Simulation summary

Compound, Symmetry, Functional, Remark, ΔE_OH* (RPBE) [eV], ΔE_OOH* (RPBE) [eV], RPBE adsorption energy difference (OH minus OOH) [eV]
Ba2KPt(0001) surface, P-3m1, RPBE, relaxed again to a volume 9% larger than its try's, -1.51, 1.84, -3.351